- uncovered (110) face of molybdenum, surface Mo atom (bonded to 10 Mo, and to C of the adsorbate; 0.1 Å above the adsorbate-free surface's top heavy atom) beside intact adsorbed COS, coverage 0.89 per nm²: r2SCAN ΔSCF on r2SCAN+rVV10 geometries (remark: its lab check passed, but had no case like this; partly dissociated, with a bond stretched by over 18%; at best metastable, as a reacted form is lower) Mo 3d5/2 binding energy (referenced to the Fermi level, calibrated to one measured line) 227.74 eV, E<sub>B</sub>(Mo 3d5/2) − E<sub>B</sub>(substrate Mo 3d5/2) -0.15 eV, initial-state contribution to the substrate-referenced molybdenum 3d5/2 binding-energy shift -0.07 eV, Mo 3d5/2 final-state shift vs. the substrate line -0.08 eV